Simulation summary

Calculations on Rb$_2$PbSb$_2$ [No. 12] with r2SCAN+rVV10 yield a 4p-projected electron count per Rb site in the occupied bands of 6.0, an occupied Rb 4p band center relative to the valence band maximum of -12.31 eV, a 6s-projected electron count per Pb site in the occupied bands of 1.8, an occupied Pb 6s band center relative to the valence band maximum of -8.45 eV, a 6p-projected electron count per Pb site in the occupied bands of 2.4 and an occupied Pb 6p band center relative to the valence band maximum of -2.57 eV. With r2SCAN, we obtain for NaBa$_3$NpO$_6$ [No. 167] a formation energy from the elements of -3.0 eV per atom. Calculations on BaAgSe$_2$ [No. 123] with r2SCAN+rVV10 yield an ε$_2$^inter(0.5 eV) of 1.3, an ε$_2$^inter(0.75 eV) of 2.9, an ε$_2$^inter(1 eV) of 4.9, an ε$_2$^inter(1.25 eV) of 5.1, an ε$_2$^inter(1.5 eV) of 5.3 and an ε$_2$^inter(2 eV) of 1.9. Calculations on La$_3$Mg$_9$Ag$_2$ [No. 71] with r2SCAN yield an ε$_1$ at 633 nm of -12 and an imaginary permittivity ε″ at 633 nm of 16. With r2SCAN shifted to the HSE06 gap with spin–orbit coupling, we obtain for Rb$_2$TlZnCl$_5$ [No. 140] a long-wavelength refractive index of 1.76, a clamped-ion dielectric permittivity ε(∞) of 3.10, a n(589 nm) of 1.79, a long-wavelength refractive-index anisotropy of 0.031, a birefringence value (Δn) at λ = 589 nm of 0.040 and a reciprocal dispersive power of 31. With HSE06, we obtain for C$_{14}$H$_{15}$NO$_6$ [No. 2] a calculated smallest direct gap of 3.43 eV and a calculated SOC-corrected band gap of 3.43 eV. Calculations on ordered AgIn$_{0.5}$Al$_{0.5}$ [No. 123] with r2SCAN yield an average QTAIM charge of Ag of -0.54 e, an average QTAIM charge of In of 0.12 e and an average QTAIM charge of Al of 0.97 e. Calculations on CrNiSb2 [P-3m1] with r2SCAN yield a DOS at the Fermi level of 0.45 per eV per atom.